{"compound": "C", "space_group": "Fd-3m", "system": "Pd on C's site, net spin 3 μB at charge -1 and 2 μB at charge -2", "method": "DD-r2SCAN", "remark": "from an extrapolated curve; such barriers missed their lab check, and real ones can be far lower", "ΔEb for electron capture, q = -1 (classical, from potential energy curves along the configuration coordinate) [eV]": 0.01}
{"compound": "rutile SnO2", "space_group": "P42/mnm", "system": "Ni on Sn's site, net spin 3 μB at charge -1 and 2 μB at charge -2", "method": "DFT (r2SCAN)", "remark": "the spin is unsure; such barriers missed their lab check, and real ones can be far lower", "ΔEb for electron capture, q = -1 (classical, from potential energy curves along the configuration coordinate) [eV]": 0.05, "Marcus barrier height for electron trapping at the defect with charge -1 [eV]": 0.05, "Eb (Marcus), hole capture, q = -2 [eV]": 0.35}
{"compound": "α-quartz GeO2", "space_group": "No. 152", "system": "magnesium atom occupying a germanium lattice site (Mg_Ge), net spin 4 μB at charge +2 and 3 μB at charge +1, in a metastable form at charge +2 and +1", "method": "hybrid DFT (HSE06)", "remark": "the same atoms are lower as another defect; such barriers missed their lab check, and real ones can be far lower", "ΔEb for hole capture, q = +1 (classical, from potential energy curves along the configuration coordinate) [eV]": 0.06, "Eb (Marcus), hole capture, q = +1 [eV]": 0.05}
{"compound": "hexagonal La2O3", "space_group": "P-3m1", "system": "Sn on La's site, net spin 0 μB at charge +1 and 1 μB at charge 0, in a metastable form at charge 0", "method": "hybrid DFT (HSE06)", "remark": "one charge is never the lowest (negative U); the carrier changes its orbital on the way; one vibration describes it poorly; the host also self-traps holes; such barriers missed their lab check, and real ones can be far lower", "ΔEb for hole capture, q = 0 (classical, from potential energy curves along the configuration coordinate) [eV]": 0.73}